Calculated properties

Zr2Hf4Mg3 (P-1), at 4 gigapascals / hybrid DFT (HSE06) / V/N 22.0 Å^3/atom